Simulation summary

PET-OMat-S (machine-learned potential) run on Ti2ZrNi (space group No. 123) finished: formation energy = -0.2 eV/atom
LDA run on Sr3Al2As3P (space group C2) (remark: doubtful: it includes the strain energy of another functional's geometry) finished: formation energy = -1.0 eV/atom
HSE06 run on TaNiAs (space group P-62m) (remark: doubtful: it includes the strain energy of another functional's geometry) finished: formation energy = -0.5 eV/atom
MACE-MPA-0 (machine-learned potential) run on HfZrTiTeO5 (space group No. 1) (remark: doubtful: it includes the strain energy of another functional's geometry) finished: formation energy = -2.8 eV/atom
HSE06 run on Ti2IrAl5 (space group No. 21) (remark: doubtful: it includes the strain energy of another functional's geometry) finished: formation energy = -0.5 eV/atom
r2SCAN run on MgHf4InN2 (space group No. 187) finished: formation energy = -1.0 eV/atom
LDA run on RhNbO4 (space group No. 109) finished: formation energy = -2.2 eV/atom
HSE06 run on AgGaO2 (space group No. 122) finished: formation energy = -1.2 eV/atom
r2SCAN run on YInS3 (space group No. 161) finished: formation energy = -1.6 eV/atom
HSE06 run on Y2LuInO (space group P4/mmm) (remark: doubtful: it includes the strain energy of another functional's geometry) finished: formation energy = -1.5 eV/atom
PBEsol run on HfVCS (space group P-6m2) finished: formation energy = -1.1 eV/atom
rVV10 run on W2SnS5Te (space group No. 8) finished: formation energy = -0.5 eV/atom
PBEsol run on SrAlSiP3 (space group P21) finished: formation energy = -0.6 eV/atom
MACE-MPA-0 (machine-learned potential) run on ZrGe (space group No. 63) finished: formation energy = -0.8 eV/atom
LAK run on Mg2AuAg (space group No. 123) finished: formation energy = -0.3 eV/atom
SevenNet-l3i5+D3(BJ) (machine-learned potential) run on BiInO3 (space group No. 26) finished: formation energy = -1.4 eV/atom
PBEsol run on WMo2Pt (space group No. 131) finished: formation energy = -0.1 eV/atom
MACE-MPA-0 (machine-learned potential) run on Ti4InGa (space group C2/m) finished: formation energy = -0.2 eV/atom
SevenNet-l3i5 (machine-learned potential) run on LiCuSe (space group No. 187) finished: formation energy = -0.6 eV/atom
r2SCAN run on Ba2PtAu (space group No. 38) finished: formation energy = -0.8 eV/atom
PBEsol run on Mg2Au3Sb (space group No. 164) finished: formation energy = -0.4 eV/atom
SevenNet-l3i5 (machine-learned potential) run on TiCoSb (space group No. 129) finished: formation energy = -0.5 eV/atom
PBEsol run on CsKNa2S2 (space group No. 99) finished: formation energy = -1.1 eV/atom
PBEsol run on InAl4As4Sb (space group Imm2) finished: formation energy = -0.3 eV/atom